Formula, Symmetry, Functional, Result
CeFrSe₃Zn, Cmcm, r2SCAN+rVV10, magnitude of the Ce spin magnetic moment with spin-orbit coupling 1.00 μB
In₂Se₄SrU, P2/m, r2SCAN+rVV10, magnitude of the U spin magnetic moment with spin-orbit coupling 1.92 μB
AgNpS₄Zr, Imma, r²SCAN, magnitude of the Np spin magnetic moment with spin-orbit coupling 3.35 μB
La2I5, P21/m, r2SCAN+rVV10, magnitude of the La spin magnetic moment with spin-orbit coupling 0.19 μB
La₂Pa₂Te₇, Imm2, r2SCAN+rVV10, magnitude of the Pa spin magnetic moment with spin-orbit coupling 0.80 μB; net spin moment with SOC 1.78 μB per formula unit
Sr2CoIrO6, P-1, r2SCAN+U, magnitude of the Co spin magnetic moment with spin-orbit coupling 2.63 μB; magnitude of the Ir spin magnetic moment with spin-orbit coupling 1.05 μB; magnitude of the O spin magnetic moment with spin-orbit coupling 0.17 μB
Mo₂NbTe₆, C2/m, r2SCAN+rVV10, magnitude of the Mo spin magnetic moment with spin-orbit coupling 0.50 μB
Am₂BIN₂, P2₁/m, r²SCAN, magnitude of the Am spin magnetic moment with spin-orbit coupling 5.89 μB